With HSE06, we obtain for a C_O center in o-HfO2 in Pca21 (O site, CN = 3 (Hf), d_avg = 2.10 Å, M = 0 μB (q = 0), 1 μB (q = -1), metastable at q = -1) a (0/-) CTL above the VBM of 3.13 eV and a (0/-) CTL below the CBM of 2.96 eV.
With HSE06, we obtain for a C_i-P_Si pair in 4H-CSi (global-minimum configuration found for each charge state) (remark: the spin is unsure; not checked against measurements) a (+/0) CTL above the VBM of 1.48 eV, a pressure coefficient of the (+1/0) charge transition level with respect to the valence band edge of -5 meV/GPa and a shift per unit pressure of the (+1/0) trap depth measured from the conduction band edge, E_C − E_T of 8 meV/GPa.